formula; space group; case; functional; result
crystal of Cu₂O grown at anion share 0.7 and a temperature of 1100 °C, with lithium doping of 10^16 per cm³; -; -; VASP (PBEsol); acceptor level above the valence band maximum 0.145 eV
polycrystal of Cu + 0.15% Zr with 150 nm grains separated by Σ5(310) boundaries; -; -; PBE segregation energy in McLean's isotherm; intragranular solute content X_g 0.073 at%
LaGa₂; P6/mmm; (10-12) face; GGA-PBE; WF 3.2 eV
Pb₂(BF₄)F₃; Cm; -; r²SCAN+rVV10; magnetization M 0.0 μB/atom